Simulation summary

AgPdY2 in No. 123, (110) plane strained biaxially by -1% / DFT-PBEsol (remark: without LO-TO splitting) / highest phonon wavenumber at q = 0 (without LO–TO splitting): 179 1/cm
silicon ditelluride in No. 227 / DFT-PBEsol / lowest ω_opt(Γ) (< 0 if imaginary): 25.81 1/cm
LiCu3 in Pm-3m, +2.4% shear strain between [110] and [001] / DFT-r2SCAN / average nearest-neighbour interatomic distance: 2.514 Å / minimum first-shell distance around Cu: 2.514 Å / first-shell Cu bond distance (max.): 2.557 Å
NiPdSb in No. 216 / MS2 / mean atomic volume: 17 A^3/atom